According to rev-vdW-DF2, the band of the antisymmetric Si-H stretch of SiH3 bonded to Ge (2 modes per cell) at the reacting site after the step Si2H6(g) → SiH3* + SiH3* (at neighbouring atoms of two dimers in one row (bare Si and bare Ge)) on otherwise H-terminated Si(001)-2×1 (2.4 nm² cell) (remark: the product may have lower forms) has a mean bond length ⟨r⟩ of the stretching bonds of 1.496 Å.

According to r²SCAN+rVV10, the band of the antisymmetric N-H stretch of weakly hydrogen-bonded NH2 bonded to Si (4 modes per cell) at the reacting site before the step N-MoF5* + N2H4 → N-MoF4(NHNH2)* + HF (earlier: MoF6 binds at N-H and loses F as HF; one surface proton had also moved) on β-Si₃N₄(0001) with 6.0 NH₂/nm² and 6.0 NH/nm² (1.5 nm² cell) has a mean bond length ⟨r⟩ of the stretching bonds of 1.010 Å, a longitudinal interatomic force constant (Cartesian IFC) of the bond of 42.4 eV/Å² and a hydrogen-bond length from H to F or N of 2.34 Å.

At the PBEsol level, the band of the O-H stretch of weakly hydrogen-bonded OH bonded to Si (one mode per cell) at the reacting site before the step O-HfCl3* + H2S → O-HfCl2(SH)* + HCl (earlier: HfCl4 binds at O-H and loses Cl as HCl) on SiO₂(101) (α-cristobalite, 4.9 single silanols/nm²) (1.6 nm² cell) shows a mean bond length ⟨r⟩ of the stretching bonds of 0.985 Å.

According to rev-vdW-DF2, the band of the Si-H stretch of SiH bonded to two Ge (one mode per cell) at the reacting site after the step H* + H* → H2(g) (with both atoms from the first of two neighbouring top atoms that aren't dimerised (SiH-H and SiH-H); each site atom also has an outer H) on H-covered Ge(001)-2×1, with its top layer of Si (2.6 nm² cell) (remark: the product may have lower forms) has a mean bond length ⟨r⟩ of the stretching bonds of 1.506 Å.